When Rb_Ba in BaTeSe2 in P4mm, no. 99 (substituted fraction x = 1/8) is calculated with r2SCAN, the substitution energy E_sub is 2.25 eV.

When Bi_Zn in Zn4SnGeO8 in I-4m2, no. 119 (substituted fraction x = 1/8) is calculated with HSE06 (remark: doubtful: it includes the strain energy of another functional's geometry), the substitution energy E_sub is 3.56 eV.

We ran r²SCAN+SOC on Pb_Bi in Sr5Bi3 in P63/mcm, no. 193 (substituted fraction x = 1/12) (remark: doubtful: it includes the strain energy of another functional's geometry) and found that its substitution energy E_sub is 0.75 eV.

When Sc_Zr in ZrTe (zirconium monotelluride) in P-6m2, no. 187 (substituted fraction x = 1/18) is calculated with r2SCAN, the substitution energy E_sub is -0.46 eV.

When Ga_Al in L21 NbRu2Al (substituted fraction x = 1/8) is calculated with PET-OMAD-S (machine-learned potential), the substitution energy E_sub is 0.54 eV.

When Sn_Zr (site 1 of 2) in Zr2Ti3NbN6 in P3m1, no. 156 (substituted fraction x = 1/8) is calculated with r²SCAN+SOC, the substitution energy E_sub is 6.50 eV.

When N_Se (site 1 of 2) in Y4AsSe3 in I4/mmm, no. 139 (substituted fraction x = 1/12) is calculated with PET-OMat-S (machine-learned potential), the substitution energy E_sub is 0.84 eV.

We ran r2SCAN on Si substituting for Hf in cotunnite HfO2 in Pnma (1 in 16) (remark: doubtful) and found that its substitution energy E_sub is 4.00 eV.

We ran MS1 on Ag_Cd (site 1 of 3) in ordered CdS0.6Se0.4 in C2, no. 5 (substituted fraction x = 1/15) (remark: doubtful: it includes the strain energy of another functional's geometry) and found that its substitution energy E_sub is 2.08 eV.

We ran r²SCAN+SOC on Pb substituting for Sn (5-fold site) in Sr2Rh4Sn3Sb in C222 (1 in 9) (remark: doubtful: it includes the strain energy of another functional's geometry) and found that its substitution energy E_sub is 0.73 eV.

We ran LDA on Cd substituting for Mg in MgHfZn2 in Fm-3m (1 in 8) (remark: doubtful: it includes the strain energy of another functional's geometry) and found that its substitution energy E_sub is 0.33 eV.

When Ni_Cu in auricupride (AuCu3) (substituted fraction x = 1/24) is calculated with HSE06, the substitution energy E_sub is 0.31 eV.